First-principles data

* ScFeLiSe3 [P6322]: a study of an altermagnet's splitting in HSE06 (with r2SCAN+rVV10's k-mesh correction) mean altermagnetic spin-splitting energy calculated with the HSE06 hybrid functional 0.094 eV
* PdMnLiF6 [P42nm]: a study of an altermagnet's splitting in HSE06 (with r2SCAN's k-mesh correction) mean altermagnetic spin-splitting energy calculated with the HSE06 hybrid functional 0.054 eV
* Co2Mg4GeO8 [P4/nmm]: a test of r2SCAN+U's magnetic order (no splitting calculated) mean altermagnetic spin-splitting energy calculated with the HSE06 hybrid functional 0.000 eV
* FeCaOSe [Cmc21]: a study of an altermagnet's splitting in HSE06 (with r2SCAN's k-mesh correction) (remark: from a coarse k-mesh) mean altermagnetic spin-splitting energy calculated with the HSE06 hybrid functional 0.023 eV
* CrLiSe2 [P-3m1]: a test of r2SCAN's magnetic order (no splitting calculated) mean altermagnetic spin-splitting energy calculated with the HSE06 hybrid functional 0.000 eV
* DyMnO3 [Pnma]: a test of r2SCAN+U's magnetic order (no splitting calculated) mean altermagnetic spin-splitting energy calculated with the HSE06 hybrid functional 0.000 eV
* CoZnGeS4 [I-42m]: a study of an altermagnet's splitting in HSE06 (with r2SCAN's k-mesh correction) mean altermagnetic spin-splitting energy calculated with the HSE06 hybrid functional 0.103 eV
* FeGaO4H2 [Fdd2]: a study of an altermagnet's splitting in HSE06 (with r2SCAN+U's k-mesh correction) (remark: from a coarse k-mesh) mean altermagnetic spin-splitting energy calculated with the HSE06 hybrid functional 0.091 eV
* MnCuLiS2 [P4222]: a study of an altermagnet's splitting in HSE06 (with r2SCAN's k-mesh correction) (remark: from a coarse k-mesh) mean altermagnetic spin-splitting energy calculated with the HSE06 hybrid functional 0.052 eV
* molybdenum(III) oxide [R-3c]: a test of r2SCAN+U's magnetic order (no splitting calculated) mean altermagnetic spin-splitting energy calculated with the HSE06 hybrid functional 0.000 eV
* Cu3V2O8 [P21/c]: a study of an altermagnet's splitting in HSE06 (with r2SCAN's k-mesh correction) (remark: from a coarse k-mesh) mean altermagnetic spin-splitting energy calculated with the HSE06 hybrid functional 0.037 eV
* Sc2LiCl6 [P42/mnm]: a test of r2SCAN's magnetic order (no splitting calculated) mean altermagnetic spin-splitting energy calculated with the HSE06 hybrid functional 0.000 eV
* perovskite CrTlO3: a study of an altermagnet's splitting in HSE06 (with r2SCAN+U's k-mesh correction) (remark: from a coarse k-mesh) mean altermagnetic spin-splitting energy calculated with the HSE06 hybrid functional 0.026 eV
* Mn3SeS2 [Imm2]: a test of r2SCAN's magnetic order (no splitting calculated) mean altermagnetic spin-splitting energy calculated with the HSE06 hybrid functional 0.000 eV
* monoclinic copper(II) fluoride: a test of r2SCAN's magnetic order (no splitting calculated) mean altermagnetic spin-splitting energy calculated with the HSE06 hybrid functional 0.000 eV
* cobalt(II) oxide [P42/mnm]: a test of r2SCAN+U+rVV10's magnetic order (no splitting calculated) mean altermagnetic spin-splitting energy calculated with the HSE06 hybrid functional 0.000 eV
* MnAsO4·H2O [C2/c]: a test of r2SCAN+U's magnetic order (no splitting calculated) mean altermagnetic spin-splitting energy calculated with the HSE06 hybrid functional 0.000 eV
* FeCuSmBaO5 [P4mm]: a test of r2SCAN+U's magnetic order (no splitting calculated) mean altermagnetic spin-splitting energy calculated with the HSE06 hybrid functional 0.000 eV
* MnBeO2 [I-42d]: a study of an altermagnet's splitting in HSE06 (with PBE+U's k-mesh correction) mean altermagnetic spin-splitting energy calculated with the HSE06 hybrid functional 0.013 eV
* TiCr2O5 [Cc]: a test of r2SCAN+rVV10's magnetic order (no splitting calculated) mean altermagnetic spin-splitting energy calculated with the HSE06 hybrid functional 0.000 eV
* Fe2MnO2F4 [P42/mnm]: a study of an altermagnet's splitting in HSE06 (with r2SCAN+U+rVV10's k-mesh correction) (remark: from a coarse k-mesh) mean altermagnetic spin-splitting energy calculated with the HSE06 hybrid functional 0.223 eV
* Fe2PbO4 [Ama2]: a study of an altermagnet's splitting in HSE06 (with r2SCAN+U's k-mesh correction) (remark: from a coarse k-mesh) mean altermagnetic spin-splitting energy calculated with the HSE06 hybrid functional 0.027 eV
* V2SI2 [I4mm]: a study of an altermagnet's splitting in HSE06 (with r2SCAN+rVV10's k-mesh correction) (remark: from a coarse k-mesh) mean altermagnetic spin-splitting energy calculated with the HSE06 hybrid functional 0.332 eV
* SnMn2O6 [P42/mnm]: a test of r2SCAN+rVV10's magnetic order (no splitting calculated) mean altermagnetic spin-splitting energy calculated with the HSE06 hybrid functional 0.000 eV